DFT results

We ran r2SCAN+U on ZnMn2O4 [I41/amd] and found that its nearest neighbours (Mn–O) is 1.93 Å and its nearest neighbours (Zn–O) is 1.97 Å.
We ran r²SCAN on GaIrO4 [I41md] and found that its nearest neighbours (Ir–O) is 1.93 Å and its nearest neighbours (Ga–O) is 1.94 Å.
We ran r2SCAN+rVV10 on ZnSbO2Cl [P21/m] and found that its nearest neighbours (Sb–O) is 2.02 Å, its nearest neighbours (Zn–O) is 2.02 Å and its nearest neighbours (Zn–Cl) is 2.26 Å.
When AlVF6 [R-3] is calculated with r2SCAN+U, the nearest neighbours (Al–F) is 1.80 Å and the nearest neighbours (V–F) is 1.94 Å.
We ran r2SCAN+rVV10 on ordered GeSe0.75S0.25 [P-1] and found that its nearest neighbours (Ge–S) is 2.43 Å and its nearest neighbours (Ge–Se) is 2.55 Å.
We ran r²SCAN on Ba3IrO5 [Immm] and found that its nearest neighbours (Ir–O) is 1.94 Å and its nearest neighbours (Ba–O) is 2.65 Å.
When ThTe2Br2 [C2/m] is calculated with r2SCAN+rVV10, the nearest neighbours (Te–Te) is 2.76 Å and the nearest neighbours (Th–Br) is 2.93 Å.
We ran r²SCAN on Li4TaNb3O12 [R3] and found that its nearest neighbours (Nb–O) is 1.88 Å, its nearest neighbours (Ta–O) is 1.89 Å and its nearest neighbours (Li–O) is 2.04 Å.
When Sr2NiPd [R3m] is calculated with r2SCAN+rVV10, the nearest neighbours (Ni–Pd) is 2.45 Å, the nearest neighbours (Sr–Ni) is 3.15 Å and the nearest neighbours (Sr–Pd) is 3.15 Å.
When B20 CoSi [P213] is calculated with r²SCAN, the nearest neighbours (Co–Si) is 2.29 Å.
When Pt2CuZn [I4/mmm] is calculated with r²SCAN, the nearest neighbours (Pt–Cu) is 2.64 Å and the nearest neighbours (Pt–Zn) is 2.64 Å.
We ran r²SCAN on Sr3Ga3SbSi2O14 [P321] and found that its nearest neighbours (Si–O) is 1.60 Å, its nearest neighbours (Ga–O) is 1.83 Å, its nearest neighbours (Sb–O) is 1.98 Å and its nearest neighbours (Sr–O) is 2.52 Å.
We ran r²SCAN on Cr2GaN [P63/mmc] and found that its nearest neighbours (Cr–N) is 2.03 Å and its nearest neighbours (Cr–Ga) is 2.66 Å.
When SnSeS [P63mc] is calculated with r2SCAN+rVV10, the nearest neighbours (Sn–S) is 2.60 Å and the nearest neighbours (Sn–Se) is 2.68 Å.
We ran r2SCAN+U on 2H-barium nickel trioxide [P63/mmc] and found that its nearest neighbours (Ni–O) is 1.87 Å and its nearest neighbours (Ba–O) is 2.83 Å.
We ran r2SCAN+rVV10 on BS [P-3m1] and found that its nearest neighbours (B–B) is 1.70 Å and its nearest neighbours (B–S) is 1.95 Å.
We ran r2SCAN+U on FeSbO2F2 [C2/c] and found that its nearest neighbours (Fe–O) is 1.95 Å, its nearest neighbours (Fe–F) is 1.98 Å and its nearest neighbours (Sb–O) is 2.00 Å.
We ran r2SCAN+rVV10 on ordered Mg0.5Cd0.5Te [Pmc21] and found that its nearest neighbours (Mg–Te) is 2.78 Å and its nearest neighbours (Cd–Te) is 2.82 Å.
When Ti3Te4 [C2/m] is calculated with r2SCAN+rVV10, the nearest neighbours (Ti–Te) is 2.72 Å.
We ran r²SCAN on h-tungstic oxide [P6/mmm] and found that its nearest neighbours (W–O) is 1.90 Å.
We ran r2SCAN+rVV10 on BaSe2F10 [C2/c] and found that its nearest neighbours (Se–F) is 1.77 Å and its nearest neighbours (Ba–F) is 2.69 Å.
When Cu3Fe4V6O24 [P1] is calculated with r2SCAN+U, the nearest neighbours (V–O) is 1.64 Å, the nearest neighbours (Cu–O) is 1.87 Å and the nearest neighbours (Fe–O) is 1.87 Å.
When Sr3Ta2O8 [C2/c] is calculated with r²SCAN, the nearest neighbours (Ta–O) is 1.88 Å and the nearest neighbours (Sr–O) is 2.38 Å.
When Cd2SnSiP4 [I-4] is calculated with r²SCAN, the nearest neighbours (Si–P) is 2.26 Å, the nearest neighbours (Sn–P) is 2.52 Å and the nearest neighbours (Cd–P) is 2.56 Å.
We ran r²SCAN on Cu17In2 [R-3m] and found that its nearest neighbours (Cu–Cu) is 2.40 Å and its nearest neighbours (Cu–In) is 2.90 Å.
When Sc5SiTe4 [I4/m] is calculated with r²SCAN, the nearest neighbours (Sc–Si) is 2.60 Å and the nearest neighbours (Sc–Te) is 2.91 Å.
When MnNb3S6 [P6322] is calculated with r²SCAN, the nearest neighbours (Nb–S) is 2.48 Å and the nearest neighbours (Mn–S) is 2.51 Å.
When CuSn2As3 [Cc] is calculated with r2SCAN+rVV10, the nearest neighbours (Cu–As) is 2.35 Å and the nearest neighbours (Sn–As) is 2.60 Å.
We ran r²SCAN on tetragonal germanium monophosphide [I4mm] and found that its nearest neighbours (Ge–P) is 2.38 Å.
We ran r2SCAN+rVV10 on Y4As3 [R-3m] and found that its nearest neighbours (Y–As) is 2.81 Å.
When ZrFe4P2 [P42/mnm] is calculated with r²SCAN, the nearest neighbours (Fe–P) is 2.30 Å and the nearest neighbours (Zr–P) is 2.78 Å.
We ran r²SCAN on Co2O(PO4) [I41/amd] and found that its nearest neighbours (P–O) is 1.53 Å and its nearest neighbours (Co–O) is 2.01 Å.